DFT results

Formula & System & Method & Lowest Wiberg bond order from Sn to the ligand's carbonyl O & Highest Wiberg bond order from Sn to the ligand's carbonyl O & Sn–hydroxido Wiberg BO & Wiberg bond index between tin and the aqua ligand \\
\hline
aqueous [Sn(C5H7O2)(OH)(H2O)] & distorted seesaw, singlet, ligand bound by 2 carbonyl O; ligand, in any protonation state: acetylacetonate & ωB97M-V/SMD//B3LYP-D4 with no outer waters & 0.38 & 0.40 & 0.63 & 0.12 \\